Computed values

Calculations on a surface Ti atom (bonded to 8 Si, and to F of the adsorbate; 0.1 Å above the adsorbate-free surface's top heavy atom) beside adsorbed atomic F on bare C54-TiSi2(001) (coverage 0.64 per nm²) with RPBE ΔSCF on r2SCAN+rVV10 geometries (remark: its lab check passed, but had no case like this; the thin slab distorts; the surface is metastable, as it has a lower form) yield a Ti 2p3/2 binding energy shift relative to the substrate peak of 1.08 eV.
Calculations on a surface Ti atom (bonded to 5 N, and to F of the adsorbate; 0.1 Å below the adsorbate-free surface's top heavy atom; one of 2 alike) beside intact adsorbed CF3COOH on clean (100)-oriented TiN surface (coverage 0.86 per nm²) with r2SCAN ΔSCF on r2SCAN+rVV10 geometries (remark: its lab check passed, but had no case like this; at best metastable, as a reacted form is lower) yield a Ti 2p3/2 binding energy shift relative to the substrate peak of -0.01 eV, a Ti 2p3/2 CLS in the initial-state approximation, relative to the substrate peak of 0.07 eV and a final-state component of the Ti 2p3/2 CLS (referenced to the substrate line) of -0.08 eV.
Calculations on a Ti atom (in C6H18N3Ti; bonded to 3 N, and to O of the surface) of the adsorbed product of the step O-H* + Ti(NMe2)4 → O-Ti(NMe2)3* + HNMe2 on surface-hydroxylated anatase TiO2(001) (4.7 OH_t/nm²) (coverage 0.78 per nm²) with PBEsol ΔSCF on r2SCAN+rVV10 geometries (remark: not checked against measurements; the real surface's full reconstruction is left out; the product may have lower forms; less sure for a transition metal in a compound) yield a core-level Ti 2p3/2 binding-energy shift (relative to Ti bonded to 4 N in gaseous Ti(NMe2)4) of 0.42 eV.